First-principles data

The neutral niobium vacancy in ScNbInC [P6_3mc, hexagonal] (supercell size: 32 atoms, reference: pure elements) was studied in PBE, where its defect formation enthalpy ΔHf equals 4.73 eV.